Simulation summary

With r2SCAN, we obtain for Ca2K5P3 in I4/mmm a shear modulus (Hill average) of 16.13 GPa, a Young's modulus (Hill average) of 39.81 GPa, an elastic constant C11 of 49.86 GPa, an elastic constant C12 of 15.73 GPa, an elastic constant C13 of 12.77 GPa and an elastic constant C33 of 43.20 GPa.
With SevenNet-l3i5 (machine-learned potential), we obtain for MnCoBiSb3 in Pm a shear modulus (Hill average) of 23.31 GPa, a Young's modulus (Hill average) of 62.52 GPa and a highest zone-centre vibration of the computed cell of 223.5 cm⁻¹.
With PET-OMat-S (machine-learned potential), we obtain for GaZnHf in P-62m a shear modulus (Hill average) of 52.36 GPa, a Young's modulus (Hill average) of 134.9 GPa, an elastic constant C11 of 171.8 GPa, an elastic constant C12 of 60.58 GPa, an elastic constant C13 of 87.05 GPa and an elastic constant C33 of 140.9 GPa.
Calculations on ordered Ga0.8Al0.2As in Imm2 with PET-OMAD-S (machine-learned potential) yield a shear modulus (Hill average) of 36.92 GPa, a Young's modulus (Hill average) of 92.96 GPa, a Poisson's ratio (Hill average) of 0.259, a Vickers hardness (empirical estimate) of 5.575 GPa, a longitudinal speed of sound in a polycrystal of 4.782 km/s and a transverse speed of sound in a polycrystal of 2.727 km/s.